| crystal | symmetry | measured | functional | remark | formation energy per atom [eV/atom] |
|---|---|---|---|---|---|
| D03 Fe3Ga | Fm-3m | - | PBEsol | - | -0.13 |
| orthorhombic AuNi3Ag2Sn2 | #25 | - | PBE | - | -0.02 |
| hexagonal PI3 (phosphorus triiodide) | #173 | formation enthalpy -10.9 kcal/mol (298 K, relative to white phosphorus) | LDA | doubtful: it includes the strain energy of another functional's geometry | -0.38 |
| Al3Te4 | Fd-3m | - | PET-MAD-S 1.6 (machine-learned potential) | - | -0.44 |
| LuAuSn | F-43m | - | rSCAN | - | -0.87 |
| orthorhombic Ti3MoN2 | #44 | - | MACE-MPA-0 (machine-learned potential) | - | -1.12 |
| tetragonal KScTi2O6 | #121 | - | PBE | - | -2.84 |
| VFeSb | F-43m | - | PBE | - | -0.19 |
| cubic AsTe | #225 | - | PBE | - | 0.10 |
| tetragonal ordered Ta0.5Nb0.5Te4 | #89 | - | PET-MAD-S 1.6 (machine-learned potential) | - | -0.33 |
| Pb2HfTiO6 | Amm2 | - | SevenNet-0 (machine-learned potential) | - | -2.47 |
| KBiHf2O6 | Amm2 | - | r2SCAN | doubtful: it includes the strain energy of another functional's geometry | -2.98 |